compound & case & method & intensity-weighted harmonic frequency ΣI_iω_i/ΣI_i [cm^-1] & anharmonic wavenumber ν̃_anh (Morse approximation) [cm^-1] & harmonic wavenumber ν̃ of the deuterated analogue (D instead of H) [cm^-1] \\
\hline
silicon (100)-(2×1) surface with one OH group and one hydrogen atom per dimer and the groups lined up on one side of the row & band of the Si-H stretch of SiH bonded to three Si (4 modes per cell), 1.2 nm² supercell & r²SCAN+rVV10 & 2152 & 2070 & 1548 \\